First-principles data

r2SCAN+rVV10 gives the band of the Mo-O stretch of O bonded to Mo and Si (mixed with the Si-O stretch of O bonded to Mo and Si; bend of OH bonded to Si; one mode per cell) at the reacting site after the step O-H* + MoO2Cl2 → O-MoO2Cl* + HCl on Si(111)–OH at 100% coverage of the Si atop sites (slab model with a cell area of 1.2 nm²) (remark: not checked against measurements; an idealized termination; the product may have lower forms) an infrared intensity per cell for polarization perpendicular to the surface of 140 km/mol.

PBEsol ΔSCF on HSE06 geometries gives a Si atom (bonded to 3 O at 1.59 to 1.63 Å and 1 N at 1.72 Å; 3.0 Å from the defect's centre; 0.9 Å into the amorphous Si4O5N2 from the interface) at an N vacancy (charge 0; spin moment 1 μB; 3.0 Å into the amorphous Si4O5N2 from the interface) in a stack of Si(001) with an overlayer of Si$_4$O$_5$N$_2$ (remark: atoms' shifts narrowly missed their lab check; one small model of the interface; atoms move off their sites; the frozen core made Si's shifts 12% too large in test molecules) an initial-state part of the defect-induced Si 2p BE shift (same atom, with vs. without the defect) of 0.40 eV and a Si 2p ΔBE, final-state part (with defect minus without, same atom) of -0.05 eV.

r2SCAN gives dissolved Ir in NiAl (space group Pm-3m) (rich limits set by the pure elements or spontaneous vacancies, ignoring other compounds) (remark: this method missed its lab check; this route is in doubt) an activation energy for Al-vacancy-mediated diffusion at equilibrium under Ni-rich conditions, referenced to the most stable site of 3.63 eV and an Al-rich equilibrium activation enthalpy of diffusion via V_Al, with its most stable site as the zero of energy of 6.79 eV.

optB88-vdW//rev-vdW-DF2 gives the elementary step Al(CH$_3$)$_3$* → Al(CH$_3$)$_2$* + CH$_3$* on Mo(321) at an Al precoverage of 5.4 nm⁻² (periodic surface cell of 1.11 square nanometres) (remark: the same calculation in rev-vdW-DF2 missed its lab check on clean surfaces' barriers; the barrier may be too low, as DFT didn't follow the whole path; the clean surface's value is doubtful) a coverage-induced shift of the transition-state energy from its clean-surface value, both relative to the gas phase of 0.85 eV.

optB88-vdW//rev-vdW-DF2 predicts that an adsorbate layer of CH$_3$O on Ni$_2$Al$_3$(10$\bar{1}$1) with Al termination (periodic surface cell of 1.21 square nanometres) (remark: not checked against measurements) has an average formation energy ΔE$_{form}$ per adsorbed species at 0.8 adsorbates/nm², with gaseous CH$_4$, H$_2$O and H$_2$ as references of -0.94 eV, an average formation energy ΔE$_{form}$ per adsorbed species at 2.5 adsorbates/nm², with gaseous CH$_4$, H$_2$O and H$_2$ as references of -0.84 eV, an average formation energy ΔE$_{form}$ per adsorbed species at 4.1 adsorbates/nm², with gaseous CH$_4$, H$_2$O and H$_2$ as references of -0.78 eV and an average formation energy ΔE$_{form}$ per adsorbed species at 5.8 adsorbates/nm², with gaseous CH$_4$, H$_2$O and H$_2$ as references of -0.72 eV.

r2SCAN+rVV10 with HSE06 band edges predicts that $\mathrm{N_{i}}$ in cristobalite-like germanium diselenide (space group I$\bar{4}$2d, #122) (remark: a lower state may be missing) has a zero-phonon line for hole capture in charge state -1 of 1.35 eV, a structural relaxation energy after a defect of charge -1 captures a hole of 0.80 eV, a mean phonon energy of the q → q + 1 hole-capture transition with q = -1 of 21 meV, a lower bound on the Huang–Rhys factor S for hole capture in charge state -1 of 37.8, a classical nonradiative hole-trapping barrier (defect charge -1 before capture) of 0.09 eV and a free-to-bound emission linewidth at 300 K (hole capture in charge state -1) of 0.49 eV.

HSE06 on r2SCAN+rVV10 geometries gives the (010) 180° domain wall in orthorhombic Pca21 Hf$_{0.5}$Zr$_{0.5}$O$_2$ (with the tetragonal pattern reversed and the polar layers in register, which is locally Pbca, cations ordered in planes that alternate along a) (remark: not checked against measurements) a domain wall formation energy per unit area of -12.4 mJ/m².

HISS gives $\mathrm{Sc_{Zr}}$ in m-zirconium dioxide (spin state with total moment 2 μB for defect charge +1 and 1 μB for defect charge 0, metastable form of the defect at charge 0) (remark: the same atoms are lower as another defect; the host also self-traps holes; such values missed their lab check) a vertical photoionisation energy for hole release from charge state +1 of 2.38 eV.